compound & case & functional & remark & mean length of the stretching bonds [Å] \\
\hline
hydroxylated m-HfO$_{2}$(001) (7.6 μ-OH per nm²) & band of the O-H stretch of OH bonded to two Hf (the lower in wavenumber of 2 such; one mode per cell) at the reacting site after the step O-H* + O-MoO2Cl* → (O)2MoO2* + HCl (earlier: MoO2Cl2 binds at O-H and loses Cl as HCl), slab model with a cell area of 1.1 nm² & rev-vdW-DF2 & the product may have lower forms & 0.972 \\